Simulation summary

| Crystal | Symmetry | Method | Result | measured |
|---|---|---|---|---|
| rhombohedral SrTiO3 (strontium titanium oxide) | R-3, no. 148 | r2SCAN shifted to the HSE06 gap | refractive index perpendicular to the c axis at 589 nm 2.10; refractive index n_c at 589 nm 2.01 | SrTiO3 (Pm-3m): refractive index 2.417 (at 580 nm), refractive index 2.49 (average index) |
| Ca3Ni6IrB2 | R-3m | r2SCAN | density of states at the Fermi energy 0.54 per eV per atom | - |